{"compound": "unsupported (-111) nanosheet comprising 6 cationic layers of m-Hf0.5Zr0.5O2 (P21/c)", "system": "Hf and Zr in alternate planes, with 2 H2O taken up on each face, doped with 1 Sr for Hf and 1 O vacancy per 44 Å² cell, dopants in the outermost cation layer at the face with the higher vacuum level before doping", "method": "PBEsol on r2SCAN+rVV10 geometries", "remark": "not checked against measurements", "dopant formation energy with rock-salt SrO as source and monoclinic HfO2 as sink [eV per Sr]": -0.474}